Simulation summary

Q: What does rev-vdW-DF2 give for CH3CH2CH(ads) on Rh(211) (remark: this method missed its lab check)?
A: The energy of formation from CH4(g) and H2(g) is 1.47 eV.

Q: What does r²SCAN give for an O atom (bonded to 1 Ga and 3 Zn; 3.26 Å from the defect) at an O vacancy (charge +2; the missing O was bonded to 1 In, 1 Ga and 1 Zn; nearest metals In at 2.3 Å, Zn at 2.5 Å, Ga at 2.7 Å, In at 3.4 Å and In at 3.5 Å) in a-InGaZnO (In:Ga:Zn = 1:1:4) (remark: such values missed their lab check; a learned potential made the glass)?
A: The C_Q(¹⁷O) is -2.29 MHz and the ηQ is 0.08.

Task: estimate the r²SCAN result for the nitrogen-on-oxygen substitutional defect in amorphous indium-gallium-zinc oxide (In:Ga:Zn molar ratio of 2:1:1) (charge +1, as N bonded to an O, with O bonded to In at 2.17 Å, In at 2.23 Å, and N bonded to Zn at 1.87 Å, Zn at 1.88 Å, In at 2.14 Å) (remark: a learned potential made the glass).
Answer: O–N bond length 1.489 Å, maximum harmonic wavenumber ν̃_max of the defect atoms, host held fixed 831 cm⁻¹, AIM charge q(O) of that atom -0.86 e and AIM charge q(N) of that atom -0.85 e

Task: estimate the CCSD(T)//ωB97X-D3(BJ) result for the reaction IrH2(g) + e⁻ → IrH⁻(g) + H(g) (remark: not checked against measurements).
Answer: minimum energy thermochemically required for the reaction at 0 K 1.68 eV

Q: What does r²SCAN+rVV10 give for NH3 adsorbed on Mo(110)-(2×1)-O with 0.5 ML O in threefold hollows (undissociated, 0.89 molecules/nm²)?
A: The sum of the net atomic Bader charges over the adsorbate is 0.12 e and the ΔΦ_ads is -0.81 eV.

Q: What does rev-vdW-DF2 give for an adlayer of iPr-dad on Al/Ni-terminated NiAl(110) (1.64 nm² cell, iPr-dad: 1,4-diisopropyl-1,4-diazabutadiene)?
A: The Φ(θ = 2.4 nm⁻²) is 2.92 eV and the mean Bader charge per adsorbate at 2.4 per nm² is -1.53 e.

Q: What does RPBE//r²SCAN+rVV10 give for the reaction Hf* + 4 F* + HNMe2(g) → Hf vacancy + HfF3(NMe2)(g) + HF(g) at a top Hf atom (originally bonded to 5 F and 1 O) on a-HfO2 surface, F surface density 6.7 nm⁻² (1.19 nm² supercell) (remark: r2SCAN+rVV10 missed its lab check on which materials etch; one patch of a glass that a learned potential made; the surface is metastable, as it has a lower form)?
A: The overall reaction energy per atom removed is 2.69 eV.

Q: What does r²SCAN give for Zr on Al's site in alpha-Al2O3 (R-3c) (in its lowest form at each charge) (remark: the supercell may bias an open shell's anisotropy; not checked against measurements)?
A: The P_min (q = 0), lowest principal value of the elastic dipole tensor Pij (P > 0 for expansion) is 15.0 eV, the P2 (q = 0), elastic dipole tensor eigenvalue with P1 ≤ P2 ≤ P3 (positive for expansion) is 20.9 eV and the maximum eigenvalue of the elastic dipole tensor Pij for q = 0 (positive = expansive) is 22.5 eV.

Q: What does r²SCAN give for polar orthorhombic (Pca21) ZrO2 with Ca on 3.12% of the cation sites and compensating vacancies on 1.56% of the O sites ((001) film at +1% biaxial strain, one quasi-random Zr31CaO63 cell, uniform polarization reversal with oxygen crossing the cation planes, through Pbcm) (remark: the same calculation in r2SCAN+rVV10 missed its lab check; real films switch at far lower fields)?
A: The theoretical intrinsic coercivity from the steepest slope of the polarization-reversal path, forward is 15.5 MV/cm and the homogeneous-switching coercive field from the path's steepest slope, backward is 15.5 MV/cm.

Task: estimate the r²SCAN+rVV10//rev-vdW-DF2 result for OCH(O)NCHO* dissociation into NCHO* and HCOO* on Cu(111) (remark: not checked against measurements).
Answer: reaction energy at infinite separation of the adsorbed species -0.47 eV

Q: What does PBE0-D3(BJ) give for gaseous Zr(MeCp)(OH)3?
A: The min. d(Zr-C) (central atom–ligand) is 2.521 Å, the longest Zr-C bond length, centre to ligand is 2.562 Å, the Zr-O bond length (central atom to ligand) is 1.946 Å, the central Zr atomic charge from intrinsic atomic orbitals is 1.58 e and the Bader partial charge on the Zr centre is 2.53 e.

Task: estimate the BEEF-vdW on rescaled rev-vdW-DF2 geometries result for Sn in place of one Ta atom 1.2 Å below the Si-terminated TaSi2(10-12) surface (Sn relaxes off the site) (remark: the same calculation in rev-vdW-DF2 missed its lab check on pure metals).
Answer: substitution energy E_sub (Sn from solid α-Sn, Ta to solid Ta) 1.66 eV

Q: What does HSE give for a Ti substitutional on Zr in triclinic ordered Hf0.5Zr0.5O2 (P-1, no. 2) (chemically ordered alloy, elemental reservoirs (Δμi = 0 for all species)) (remark: a hybrid suits this metal reservoir poorly; not checked against measurements)?
A: The defect formation energy with EF halfway between the VBM and CBM is 1.72 eV, the defect charge state q (EF at midgap) is 0.00 e, the formation energy in the 0 charge state with the Fermi level at the valence band maximum is 1.72 eV, the formation energy in the -1 charge state with the Fermi level at the valence band maximum is 5.47 eV and the formation energy in the -2 charge state with the Fermi level at the valence band maximum is 10.73 eV.

Task: estimate the CCSD(T)//ωB97X-D3(BJ) result for gas-phase CoF(OH) fragmentation yielding CoF and OH (remark: not checked against measurements; a ground state's spin is unsure).
Answer: D_0 4.44 eV

Task: estimate the LAK on r²SCAN geometries result for an O atom (bonded to 3 In; 3.16 Å from the defect) at an O vacancy holding two H (charge 0; as two H on metals; the missing O was bonded to 4 In; nearest metals In at 2.0 Å, In at 2.2 Å, In at 2.3 Å, In at 2.6 Å and In at 3.7 Å) in amorphous In2O3 (remark: such values missed their lab check; a learned potential made the glass).
Answer: C_Q(¹⁷O) 4.53 MHz

Q: What does ωB97M-V//ωB97X-D3(BJ) give for the Ti(C2H5)Cl3···Al(C2H5)2Cl product complex formed by gas-phase ligand exchange between TiCl4 and Al(C2H5)3 (singlet state) (remark: not checked against measurements)?
A: The H − H(separated reactants) at 298 K is -107.0 kJ mol⁻¹.